Simulation summary

wurtzite Al₀.₆₇Sc₀.₃₃N:Mg (6.25% of cation sites) with compensating N vacancies (2.08% of N sites), zero external stress, random alloy modelled by one Al₂₉Sc₁₆Mg₃N₄₇ SQS, no domain walls
functional: r2SCAN
remark: the same calculation in r2SCAN+rVV10 missed its lab check
piezoelectric charge coefficient (d33): 25.6 pm/V
piezoelectric charge coefficient (d31): -8.9 pm/V
piezoelectric charge coefficient (d15): -2.6 pm/V
film piezoelectric modulus d33,f under substrate clamping, along c: 13.86 pm/V

wurtzite Al0.75Sc0.25N with La on 12.5% of the cation sites, stress-free, one quasi-random Al30Sc12La6N48 cell, single domain
functional: r2SCAN+rVV10
remark: this method missed its lab check
piezoelectric charge coefficient (d33): 18.0 pm/V
piezoelectric charge coefficient (d31): -7.5 pm/V
piezoelectric charge coefficient (d15): -6.1 pm/V
film piezoelectric modulus d33,f under substrate clamping, along c: 10.05 pm/V

Mg,W-codoped polar orthorhombic ZrO₂ (Pca2₁) with 3.12% Mg and 3.12% W on the cation sites, cell and ions relaxed to zero stress, single Zr₃₀MgWO₆₄ SQS cell, single-domain state, 1 along the long axis, 3 along P measured from the fluorite phase
functional: HSE06
remark: not checked against measurements
piezoelectric charge coefficient (d33): -2.0 pm/V
piezoelectric charge coefficient (d31): -8.1 pm/V
piezoelectric charge coefficient (d32): -2.4 pm/V
piezoelectric charge coefficient (d15): -5.9 pm/V
piezoelectric charge coefficient (d24): 7.1 pm/V
film piezoelectric modulus d33,f under substrate clamping, along c: -4.39 pm/V

wurtzite Zn₀.₆₇Mg₀.₃₃O:Li (8.33% of cation sites) with compensating O vacancies (4.17% of O sites), zero external stress, random alloy modelled by one Zn₂₈Mg₁₆Li₄O₄₆ SQS, no domain walls
functional: r2SCAN+rVV10
remark: this method missed its lab check
piezoelectric charge coefficient (d33): 18.0 pm/V
piezoelectric charge coefficient (d31): -7.9 pm/V
piezoelectric charge coefficient (d15): -11.3 pm/V
film piezoelectric modulus d33,f under substrate clamping, along c: 9.04 pm/V